Calculated properties

With r2SCAN+rVV10, we obtain for single Sc atom on free-standing monolayer 1H-WSe$_{2}$ with one Se of the top layer substituted by O (where it lands from below) a Bader charge of Sc of 0.91 e, a Hirshfeld moment of Sc of 1.66 μB, a net spin moment of 3 μB, a shortest Sc-Se distance of 2.67 Å and a shortest Sc-W distance of 3.52 Å.
With r2SCAN, we obtain for vacancy-mediated Sc diffusion in zirconium boride (P6/mmm, hexagonal) (on Zr's site, paired with a vacancy of Zr) a Bader charge of Sc (at the transition state) of 1.47 e, a magnetic moment of Sc (at the transition state) of 0 μB, a relaxation volume (at the transition state) of 1.1 Å³, a shortest Sc-B distance (at the transition state) of 2.46 Å and a shortest Sc-Zr distance (at the transition state) of 2.70 Å.